Crystal	Symmetry	Case	Method	Result
TaSTe	F-43m	-	AM05	volume 23.9 Å³ per atom
Hf₃Zr₂C₄N	Cm	-	LAK	density of states within about 0.2 eV of the Fermi level 0.139 states/eV per atom
SnSiGe₂	P-4m2	-2% uniaxial deformation along [100]	PET-MAD-S 1.6 (machine-learned potential)	energy relative to the unstrained cell 3.049 meV/atom; uniaxial stress, positive in tension -1.945 GPa
MnNiW2O8	C2/m	-	PBE+U	volume 14.5 Å³ per atom